compound  symmetry  system  theory  remark  result
Sr₅GdMg₆O₁₁N  P1̄  -  DFT (r2SCAN)  the magnetic order is undecided  magnetic moment 0.29 μB per atom
WC-type NbN  P-6m2  (10-10) surface  RPBE  -  ΔE_H (RPBE) -0.88 eV
Y₂ON  I4₁/amd  -  r2SCAN+rVV10  -  bulk modulus 170 GPa
Ba₁₆CuAl₆TaSb₈S₄₀  P1  -  HSEsol  -  V/N 26.3 Å³/atom
Ge₉O₁₇  P2₁  -  DFT (r2SCAN)  -  E_form -1.74 eV/atom
CsPa₃O₂N₄  C2/m  -  r2SCAN+rVV10  -  V/N 17.7 Å³/atom
Ti₄Sb₇Se₁₇  P1  -  r2SCAN+D4  -  ρ_calc 5.15 g/cm³; energy above the convex hull of competing phases 55 meV per atom; density of states at the Fermi level 0.17 per eV per atom
RaRhAl₄(001)  Pmma  -  DFT (r2SCAN)  -  specific surface energy 0.62 J m⁻²
cubic double perovskite Ba₂YBiO₆(210)  -  -  DFT (r2SCAN)  -  specific surface energy 1.24 J m⁻²
SrLaSc₃RuSn₂  Pnma  -  DFT (r2SCAN)  -  E_form -0.54 eV/atom
RhSbSe  P213  (100) surface  r2SCAN+rVV10  -  ionization potential (IP) 5.06 eV
Rb₂Nb₄₀Sb₁₁Te₄I₂  Imm2  -  r2SCAN+rVV10  -  energy above the convex hull of competing phases 38 meV per atom
Bi₃GeVMoO₁₂  P1  -  DFT (r2SCAN)  -  G 36 GPa; Young modulus 93 GPa
Li₂(NH₃)₂AsH  P1  -  G₀W₀@r2SCAN  -  calculated G0W0 band gap 3.87 eV
RbSnP  P6₃mc  -  DFT (r2SCAN)  -  bulk modulus 31 GPa
KBa₃BiTe₂  Cc  neutral Te vacancy (VTe), under tellurium-rich conditions  DFT (r2SCAN)  -  formation energy E_f 4.50 eV